Q: What does r2SCAN meta-GGA give for C_i near the a-Al2O3/a-InGaZn4O7 interface (1.8 Å into amorphous InGaZn4O7 from interface 1, bonded to 3 O at charge +4 and to 1 O + 2 Zn at charge 0) (remark: one site in one model; one charge is only metastable; not converged with the cell's size; its depth differs with its charge; the same calculation in HSE06 missed its lab check)?
A: The Fermi level above the amorphous InGaZn4O7 VBM at which charge states +2 and +1 have equal formation energy is 2.85 eV.